DFT results

r²SCAN gives V3B2 (P4/mbm) (+0.8% isotropic strain within the (001) plane) a real refractive index (589 nm) of 3.614 and a real refractive index (193 nm) of 1.796.